Calculated properties

Bi2MgTiO6 (space group P4mm)
functional: r²SCAN
main component V_zz of the EFG tensor at Bi: 20.7 ×10²¹ V/m²
EFG asymmetry parameter η at the Bi site: 0.72
absolute value of eQV_zz/h at the bismuth nucleus: 211 MHz
highest-frequency Bi NQR line: 33.6 MHz
main component V_zz of the EFG tensor at Mg: -0.93 ×10²¹ V/m²
EFG asymmetry parameter η at the Mg site: 0.00

Na2TiSb2Se6 (space group C2/m)
functional: r2SCAN+rVV10
energy above hull (E_hull): 25 meV atom⁻¹
cohesive energy of the solid: 3.51 eV per atom
ρ_calc: 4.81 g/cm^3
formation energy per atom including spin-orbit coupling: -0.871 eV per atom

C10H12N6O4S2 (space group P-1)
functional: r2SCAN+rVV10
effective electron mass at 2° to the a direction: 1.9 m₀
electron mass 4° off the [01−1] direction: 5.9 m₀
electron mass 16° off the [011] direction: 50 m₀

Ce3O3S2 (space group Pnma)
functional: r²SCAN
mean Bader charge on cerium atoms: 2.13 e
mean Bader charge on oxygen atoms: -1.28 e
mean Bader charge on sulfur atoms: -1.27 e

Sc6Ir5Zn (space group Immm)
functional: r²SCAN
interband imaginary permittivity ε″ at 3 eV: 8.2
interband imaginary permittivity ε″ at 5 eV: 16

Ag2AlSnS4 (space group I-4)
functional: r²SCAN
mean Bader charge on silver atoms: 0.44 e
mean Bader charge on aluminum atoms: 2.33 e
mean Bader charge on tin atoms: 1.27 e
mean Bader charge on sulfur atoms: -1.12 e

Rb2MnSiTe4 (space group I-42m)
functional: r2SCAN+rVV10
formation energy per atom: -0.76 eV per atom

K3NaOs2O9 (space group P6_3/mmc), recoil-free γ-ray resonance absorption by osmium-189
functional: r²SCAN
Os Mössbauer isomer shift with respect to the ¹⁸⁹Ir source: -1.98 mm/s

YbOsF6 (space group Fm-3m)
functional: r²SCAN
density of states at the Fermi level with spin-orbit coupling: 1.30 per eV per atom

Ag5Ga (space group C2/m)
functional: r²SCAN
remark: metallic, and in good metals electrons carry most of the heat
ratio of bulk to shear moduli (K/G): 4.61
speed of longitudinal sound waves: 3.62 km/s
v_t: 1.49 km/s
average elastic wave velocity v_m: 1.68 km/s
Debye temperature (Θ_D): 195 K
minimal lattice thermal conductivity (k_min): 0.55 W/m·K

Ta2Co3Ir3 (space group Pmmm)
functional: r²SCAN
5d orbital population per Ta atom (occupied states): 4.0
centroid of the occupied Ta 5d PDOS (E_F = 0): -3.52 eV
3d orbital population per Co atom (occupied states): 7.8
centroid of the occupied Co 3d PDOS (E_F = 0): -2.01 eV
5d orbital population per Ir atom (occupied states): 7.9
centroid of the occupied Ir 5d PDOS (E_F = 0): -3.52 eV

Ta3Nb2Pt (space group P4/mmm)
functional: r²SCAN
unscreened intraband plasma energy: 5.60 eV
unscreened plasma energy (minimum over polarisation directions): 4.43 eV
lowest plasmon excitation energy: 21.87 eV
negative of the ratio of the real to the imaginary part of the permittivity at 633 nm: 0.37
α_s (opaque sample): 33 %
daylight transmission at 10 nm thickness: 21 %

CaY3Au2 (space group Pmc2_1)
functional: r²SCAN
real part of the dielectric function at 633 nm: -2.2
imaginary part of the dielectric function at 633 nm: 15

Y2Pt3AuSi4 (space group P-4m2)
functional: r²SCAN
L*: 70
a*: 6
CIELAB yellow-blue coordinate b*: 1
CIELAB chroma: 7

CdS2O3·2H2O (space group P2_1/c)
functional: r2SCAN+rVV10
electron effective mass along the b axis: 0.44 m₀
effective electron mass at 10° to the a direction: 0.45 m₀
effective electron mass at 10° to the ab-plane normal: 0.56 m₀

Y2Ni3PdSi4 (space group P-4m2)
functional: r²SCAN
mean Bader charge on yttrium atoms: 1.74 e
mean Bader charge on nickel atoms: -0.83 e
mean Bader charge on palladium atoms: -1.05 e
mean Bader charge on silicon atoms: 0.01 e